Computed values

WNb in R-3m, no. 166 by DFT (LDA) -> E_form 0.4 eV atom⁻¹
ordered Zn0.5Cd0.5Ge0.5Si0.5O3 in R3, no. 146 by MACE-MPA-0 (machine-learned potential) -> E_form -1.9 eV atom⁻¹
ordered Mg0.8Zn0.2S in C2/m, no. 12 by DFT-PBEsol -> E_form -1.3 eV atom⁻¹
ordered GaTe0.5Se0.5 in P-3m1, no. 164, P-3m1 ordering, 15% unlike pairs by vdW-DF-C09 (remark: doubtful: it includes the strain energy of another functional's geometry) -> E_form -0.4 eV atom⁻¹
PbNbSrBaO6 in Pmmm, no. 47 by DFT (LDA) (remark: doubtful: it includes the strain energy of another functional's geometry) -> E_form -2.7 eV atom⁻¹
LuK3I6 in Fm-3m, no. 225 by PET-OMat-S (machine-learned potential) -> E_form -1.5 eV atom⁻¹
SiGe5P8 in Pm by DFT (LDA) -> E_form 0.2 eV atom⁻¹
SnCd2Ag4In in R-3m, no. 166 by PET-OMAD-S (machine-learned potential) -> E_form 0.0 eV atom⁻¹
K10N3Br in P-6m2, no. 187 by DFT-PBEsol -> E_form 0.2 eV atom⁻¹
GaBSb2 in P-4m2 by DFT-PBEsol -> E_form 0.3 eV atom⁻¹
Mn3InAuO8 in Cm, no. 8 by DFT-PBEsol -> E_form -1.4 eV atom⁻¹
GaAl2Sb2As in P3m1, no. 156 by DFT-r2SCAN (remark: doubtful: it includes the strain energy of another functional's geometry) -> E_form -0.3 eV atom⁻¹
β-lithium beryllium silicate by PBE+D3(BJ) -> E_form -2.6 eV atom⁻¹
WAs2 (tungsten diarsenide) in I4/mmm, no. 139 by DFT-PBEsol -> E_form 0.2 eV atom⁻¹
AlScYN3 in Cmmm, no. 65 by PET-OMat-S (machine-learned potential) -> E_form -1.4 eV atom⁻¹
HfTaSi2 in Pmmn by MACE-MPA-0 (machine-learned potential) -> E_form -0.4 eV atom⁻¹
ZrSSe in P3m1 by optB88-vdW -> E_form -1.7 eV atom⁻¹
GeGaSb3Te7 in P3m1, no. 156 by DFT (LDA) (remark: doubtful: it includes the strain energy of another functional's geometry) -> E_form -0.1 eV atom⁻¹
PbGeBr6 in P312 by revPBE (remark: doubtful: it includes the strain energy of another functional's geometry) -> E_form -0.8 eV atom⁻¹
half-Heusler ScNiSb in F-43m by DFT-r2SCAN -> E_form -1.0 eV atom⁻¹
GeSb2Te4 (GST-124) in R3m, no. 160 by DFT-PBE (remark: doubtful: it includes the strain energy of another functional's geometry) -> E_form -0.1 eV atom⁻¹ [experiment: GeSb2Te4 (phase not stated): formation enthalpy -92 kJ/mol]
NiCo3Si8 in Pm-3m, no. 221 by BLYP (remark: doubtful: it includes the strain energy of another functional's geometry) -> E_form -0.2 eV atom⁻¹
SnTiSe4 in P-3m1, no. 164 by DFT-PBE (remark: doubtful: it includes the strain energy of another functional's geometry) -> E_form -0.7 eV atom⁻¹
SrCuP in P63/mmc by DFT-r2SCAN (remark: doubtful: it includes the strain energy of another functional's geometry) -> E_form -1.0 eV atom⁻¹